SnSi3C2Ge2 [P3m1], neutral Ge vacancy (site 2 of 2), 32-atom cell
functional: r²SCAN
N(E) within ~0.4 eV of E_F: 0.166 states/eV per atom

AuAl8 [I4/mmm]
functional: EAM (force field)
Voigt–Reuss–Hill shear modulus: 23.59 GPa
Hill-averaged Young's modulus: 64.47 GPa
elastic constant C11: 114.3 GPa
elastic constant C12: 60.78 GPa
elastic constant C13: 67.14 GPa
elastic constant C33: 106.0 GPa

Zr2InN [P63/mmc], S substituting for N, 1 in 8
functional: r2SCAN+D3(BJ)
N(E) within ~0.4 eV of E_F: 0.389 states/eV per atom

NiAuIn4 [#123], neutral In-on-Au antisite, 24-site supercell
functional: PBEsol
N(E) within ~0.4 eV of E_F: 0.366 states/eV per atom

CuAuSn(100) slab [#139], 8.2-Å-thick slab
functional: HSE03
remark: doubtful: the k-mesh, or the interpolation on it, may be too coarse
electron work function: 4.39 eV

MgScS2(11-20) slab [#166], 7.2-Å-thick slab
functional: HSE06
calculated band gap: 0.00 eV

melilite-type Ba2FeGe2O7, neutral Ba-site vacancy, 48-site supercell
functional: r2SCAN+rVV10
calculated widest gap in the density of states around E_F: 1.576 eV
calculated E_LUMO − E_HOMO: 0.000 eV

HfTiS2Se2 [#10]
functional: r2SCAN+D3(BJ)
length of lattice vector a: 5.973 Å
b lattice parameter: 3.580 Å
lattice parameter c: 6.195 Å